| Formula | Case | Theory | Remark | Mean Br-Ge ICOHP for added bromine bonded to 1 Ge [eV] | ICOBI-derived mean bond order of Br–Ge bonds formed by added Br having 1 Ge in the first coordination shell |
|---|---|---|---|---|---|
| (2×1)-reconstructed Ge(100) with one H on every dimer atom after H→Br exchange of 0.8 per nm² | simulation cell with a 1.28 nm² cross-section parallel to the surface | r2SCAN+rVV10 | from a provisional projection | -5.44 | 0.87 |